First-principles data

| compound | space group | system | functional | remark | orientationally averaged specific residual resistivity (dilute limit) [μΩ cm per at.%] |
|---|---|---|---|---|---|
| CaAl₄ | I4/mmm | Cl_Ca | LAK + defect scattering theory | not checked against measurements | 11.0 |